DFT results

Pb₄SSe₂Te [Cmme, no. 67]
functional: GFN1-xTB (tight binding)
modulus of rigidity (Hill average): 44.88 GPa
Young's modulus (Voigt–Reuss–Hill average): 117.0 GPa
maximum zone-centre vibrational frequency of the computational cell: 238.4 cm^-1
energy relative to the ordered I-4m2 structure: -13.32 meV/atom
ν (Hill average): 0.303
polycrystalline P-wave velocity: 4.204 km s⁻¹

SiGe [Pnnm, no. 58], on the lattice of SiSn
functional: DFT (r2SCAN)
modulus of rigidity (Hill average): 40.96 GPa
Young's modulus (Voigt–Reuss–Hill average): 73.62 GPa
polycrystalline P-wave velocity: 4.925 km s⁻¹
shear sound speed (polycrystalline): 3.639 km s⁻¹
Debye temperature from elastic constants: 388.7 K